{"formula": "Al-doped SiGe (F-43m, 2.2×10²⁰ cm⁻³, 0.926% of Si sites substituted)", "case": "atomically ordered alloy, neutral dopants on a regular lattice, r2SCAN cell of the dopant-free crystal, SOC off", "xc": "LAK on r2SCAN geometries", "remark": "not checked against measurements", "Fermi level below the valence band edge [eV]": 0.128, "Fermi level below the conduction band edge [eV]": 1.214}
{"formula": "C-doped InAs (F-43m, 6.6×10²⁰ cm⁻³, 3.7% of As sites substituted)", "case": "neutral dopants in a periodic supercell, lattice constants fixed at the undoped r2SCAN+rVV10 values, without SOC", "xc": "r2SCAN meta-GGA", "remark": "not checked against measurements", "Fermi level below the valence band edge (undoped host with as many holes in jellium) [eV]": 0.203}
{"formula": "Si3Ge in the P-4m2 structure with 2.08% substitution of Si by B (7.5×10²⁰ cm⁻³)", "case": "ordered alloy, periodic array of neutral dopants, site beside 4 Si, at the undoped r2SCAN lattice, site symmetry -42m, no spin-orbit coupling", "xc": "HSE06 on r2SCAN geometries", "remark": "not checked against measurements; another form is close in energy, and other methods may prefer it", "Fermi level below the valence band edge [eV]": 0.294, "Fermi level below the conduction band edge [eV]": 1.109}
{"formula": "SiGe (F-43m) with Al on 3.12% of the Si sites (7.3×10²⁰ cm⁻³)", "case": "ordered alloy, periodic array of neutral dopants, at the undoped r2SCAN lattice, no spin-orbit coupling", "xc": "HSE06 on r2SCAN geometries", "remark": "not checked against measurements", "Fermi level below the valence band edge (undoped host with as many holes in jellium) [eV]": 0.295}
{"formula": "Ge-substituted InP (F-43m, P-site dopant fraction 6.25%, dopant concentration 1.2×10²¹ cm⁻³)", "case": "neutral dopants in a periodic supercell, lattice constants fixed at the undoped r2SCAN+rVV10 values, without SOC", "xc": "HSE06 on r2SCAN geometries", "remark": "not checked against measurements", "Fermi level below the valence band edge (undoped host with as many holes in rigid bands) [eV]": 0.284, "density of states at the Fermi level (undoped host with as many holes in rigid bands) [per eV per cm³]": 6.8e+21}
{"formula": "Ga-doped SiGe (F-43m, 3.7×10²⁰ cm⁻³, 1.56% of Ge sites substituted)", "case": "atomically ordered alloy, neutral dopants on a regular lattice, r2SCAN cell of the dopant-free crystal, SOC off", "xc": "TASK on r2SCAN geometries", "remark": "not checked against measurements", "Fermi level below the valence band edge (undoped host with as many holes in jellium) [eV]": 0.213}
{"formula": "hexagonal SiC (4H, P6₃mc) containing 7.6×10²⁰ B atoms/cm³ in place of 1.56% of the Si atoms", "case": "ordered array of neutral impurities on hexagonal (h) sites, 4 nearest-neighbor C, pure host's r2SCAN lattice, local symmetry 3m, spin-orbit coupling neglected", "xc": "LAK on r2SCAN geometries", "remark": "not checked against measurements; another form is close in energy, and other methods may prefer it", "Fermi level below the valence band edge [eV]": 0.130, "Fermi level below the conduction band edge [eV]": 3.098}
{"formula": "B-substituted Si3Ge (P-4m2, 12.5% of the Ge sublattice, dopant concentration 1.5×10²¹ cm⁻³)", "case": "atomically ordered alloy, neutral dopants on a regular lattice, r2SCAN cell of the dopant-free crystal, SOC off", "xc": "HSE06 on r2SCAN geometries", "remark": "not checked against measurements", "Fermi level below the valence band edge [eV]": 0.414, "Fermi level below the conduction band edge [eV]": 1.292}